Computed values

DD-PBE0 on HSE06 geometries gives a vacancy of Ga next to interstitial H in wurtzite GaN (space group P63mc) (charge +1, spin 3/2, about Cs symmetry) (remark: a state with opposed spins is lower; the ground state is unsure) a total net spin on gallium atoms of -0.02 electrons, a total net spin on hydrogen atoms of 0.04 electrons and a total net spin on nitrogen atoms of 2.98 electrons.

r²SCAN on HSE06 geometries predicts that a nitrogen–vacancy defect pair (NO–VGa) in β-gallium sesquioxide (space group #12) (charge -1, spin 1/2, on the Ga site with 4 O at a mean 1.84 Å and the O site with 3 Ga at a mean 1.87 Å, about C1 symmetry) (remark: this charge is never the stable one) has a total net spin on gallium atoms of 0.02 electrons, a total net spin on nitrogen atoms of 0.66 electrons and a total net spin on oxygen atoms of 0.32 electrons.

DFT-HSE06 predicts that a vacancy–vacancy defect pair (VZn–VZn) in indium gallium zinc oxide (space group #10) (Ga and Zn ordered in rows, charge -1, spin 1/2, about C1 symmetry) has a total net spin on gallium atoms of 0.00 electrons, a total net spin on indium atoms of 0.00 electrons, a total net spin on oxygen atoms of 1.00 electrons and a total net spin on zinc atoms of 0.00 electrons.

DFT-HSE06 gives interstitial phosphorus (Pᵢ) in gallium monophosphide (charge 0, spin 1/2, about Cs symmetry) a total net spin on gallium atoms of 0.13 electrons and a total net spin on phosphorus atoms of 0.87 electrons.

r²SCAN on HSE06 geometries predicts that Ga on Si's site in beta-Si3N4 (space group P63/m) (charge 0, spin 1/2, about Cs symmetry) has a total net spin on gallium atoms of -0.01 electrons, a total net spin on nitrogen atoms of 1.01 electrons and a total net spin on silicon atoms of -0.01 electrons.